First-principles data

| Crystal | Theory | Result |
|---|---|---|
| F4̄3m BP(110)/Fd3̄m C(100), coincidence cell 2 | r2SCAN+rVV10 | shortest nearest-neighbour distance across the interface 1.55 Å |
| Pm3̄m HfIr₃(100)/Fm3̄m CaS(100), coincidence cell 2 | r2SCAN+rVV10 | shortest nearest-neighbour distance across the interface 2.43 Å; interface dipole 2.46 eV |
| I4/mmm TiAl3(112) on Fm-3m CdO(100), fit 2 | r2SCAN+rVV10 | shortest nearest-neighbour distance across the interface 1.82 Å; interface dipole 0.476 eV |
| P4₂/mnm MnF₂(100)/P3₂21 SiO₂(101̄1), coincidence cell 2 | r2SCAN+rVV10 | shortest nearest-neighbour distance across the interface 1.59 Å |
| Fm-3m CaS(100) on Fdd2 Au2O3(110) | r2SCAN+rVV10 | shortest nearest-neighbour distance across the interface 2.29 Å |
| Fd3̄m Ti₂C(100)/Fm3̄m KCl(100) | r2SCAN+rVV10 | shortest nearest-neighbour distance across the interface 2.70 Å; interface dipole 2.00 eV |
| P6̄m2 NbN(101̄0)/Fm3̄m MgO(100) | r2SCAN+rVV10 | shortest nearest-neighbour distance across the interface 2.07 Å; interface dipole 1.76 eV |
| Fd3̄m C(110)/Ia3̄ Sc₂O₃(110) | r2SCAN+rVV10 | shortest nearest-neighbour distance across the interface 1.44 Å |
| Fm3̄m TiN(100)/P6₃/mmc K₃Sb(101̄1) | r2SCAN+rVV10 | shortest nearest-neighbour distance across the interface 2.86 Å; interface dipole 1.25 eV |
| Fm3̄m Au(110)/P6₃mc CdS(101̄0) | r2SCAN+rVV10 | shortest nearest-neighbour distance across the interface 2.43 Å; interface dipole 0.0605 eV |
| P3̄1c Ti₃O(0001)/F4̄3m AlSb(111)B | r2SCAN+rVV10 | shortest nearest-neighbour distance across the interface 2.75 Å; interface dipole -0.543 eV |
| Fm-3m TiN(100) on C2/m Ga2O3(100) | r2SCAN+rVV10 | shortest nearest-neighbour distance across the interface 2.09 Å; interface dipole -1.06 eV |
| P6₃/mmc Ti(0001)/Fd3̄m Ge(111), coincidence cell 2 | r2SCAN+rVV10 | shortest nearest-neighbour distance across the interface 2.57 Å; interface dipole -0.366 eV |
| Im3̄m Cs(110)/R3̄m B(112̄0), coincidence cell 2 | r2SCAN+rVV10 | shortest nearest-neighbour distance across the interface 2.97 Å; interface dipole -1.88 eV |
| Fm3̄m MgO(100)/Fd3̄m Si(100) | r2SCAN+rVV10 | shortest nearest-neighbour distance across the interface 1.76 Å; interface dipole -2.59 eV |
| P63/mmc Co(0001) on F-43m GaP(111)A, fit 2 | r2SCAN+rVV10 | shortest nearest-neighbour distance across the interface 2.26 Å; interface dipole 0.451 eV |
| P3̄m1 Sc₂C(0001)/P6̄c2 BaTiSi₃O₉(0001) | r2SCAN+rVV10 | shortest nearest-neighbour distance across the interface 2.10 Å; interface dipole 0.463 eV |
| Pnma TiB(001)/F4̄3m AlSb(110), coincidence cell 2 | r2SCAN+rVV10 | shortest nearest-neighbour distance across the interface 2.13 Å; interface dipole -0.776 eV |
| P6₃/mmc V₂GaC(0001)/Pna2₁ ZnSiN₂(120) | r2SCAN+rVV10 | shortest nearest-neighbour distance across the interface 1.89 Å; interface dipole 0.487 eV |
| Pm-3m AuZn(110) on P63/mmc LiO(11-20) | r2SCAN+rVV10 | shortest nearest-neighbour distance across the interface 1.91 Å; interface dipole 1.80 eV |
| Fm3̄m TiN(100)/P6̄2m CaAgP(101̄0) | r2SCAN+rVV10 | shortest nearest-neighbour distance across the interface 2.23 Å; interface dipole -0.925 eV |
| Fm3̄m Pt(110)/F4̄3m ZnSe(110) | r2SCAN+rVV10 | shortest nearest-neighbour distance across the interface 2.40 Å; interface dipole 0.364 eV |
| F-43m GaP(110) on R3c BiAlO3(11-20) | r2SCAN+rVV10 | shortest nearest-neighbour distance across the interface 1.87 Å; interface dipole 0.139 eV |
| Pnma TiSi(001) on F-43m BN(110) | r2SCAN+rVV10 | shortest nearest-neighbour distance across the interface 2.04 Å; interface dipole -1.19 eV |
| Fm3̄m TaN(100)/Fm3̄m SrO(100) | r2SCAN+rVV10 | shortest nearest-neighbour distance across the interface 2.32 Å; interface dipole 1.89 eV |
| Pnnm Pd₂B(010)/P6₃mc BeO(112̄0) | r2SCAN+rVV10 | shortest nearest-neighbour distance across the interface 2.33 Å; interface dipole 0.487 eV |
| Fm3̄m LiBr(100)/P4̄3m Cu₃NbS₄(100) | r2SCAN+rVV10 | shortest nearest-neighbour distance across the interface 2.45 Å |
| P6₃/mmc Dy(0001)/I4₁/amd YVO₄(100) | r2SCAN+rVV10 | shortest nearest-neighbour distance across the interface 2.24 Å; interface dipole -1.09 eV |
| Fm-3m Ir(111) on P3221 SiO2(01-11), fit 2 | r2SCAN+rVV10 | shortest nearest-neighbour distance across the interface 1.96 Å; interface dipole -0.0922 eV |
| Fm3̄m PtIn₂(110)/P4̄m2 InGaSb₂(100) [zincblende (110)] | r2SCAN+rVV10 | shortest nearest-neighbour distance across the interface 2.71 Å; interface dipole 0.129 eV |
| Fm3̄m CdO(100)/P3₁21 GeO₂(101̄1) | r2SCAN+rVV10 | shortest nearest-neighbour distance across the interface 1.76 Å |
| P63/mcm Ti5Si3(0001) on P42/nmc ZrO2(101) | r2SCAN+rVV10 | shortest nearest-neighbour distance across the interface 2.03 Å; interface dipole -0.981 eV |